First-principles data

amorphous SiO2 with 4.1 OH/nm², reaction O-H* + Ru(acac)3 → O-Ru(acac)2* + Hacac (Ru(acac)3 = tris(acetylacetonato)ruthenium) at a full inhibitor layer of bis(dimethylamino)dimethylsilane (bound by SiMe2(NMe2)2 + H* → SiC4H12N* + C2H7N; 2.1 per nm²), 1.45 nm² cell by r2SCAN+rVV10 (remark: not checked against measurements; one patch of a glass that a learned potential made; the slab has a lower form) → apparent barrier (transition state vs. separated reactants) 2.24 eV, reaction energy from the separated reactants to the adsorbed products 1.62 eV, net reaction energy with reactants and products at infinite separation 1.59 eV
amorphous Na2Si2O5, reaction Si-O + H2O → Si-OH + H-O of one molecule with one Si-O bond, lowest found in a search over such bonds by r2SCAN on r2SCAN+rVV10 geometries (remark: barely checked against measurements; a learned potential made the glass; probably about 0.2 eV too low, to judge by coupled cluster on molecules; the search is unsure in glasses with a metal; the attacked bond doesn't fully break) → relative TS energy ΔETS (w.r.t. the gas-phase reactant and guest-free glass) 0.16 eV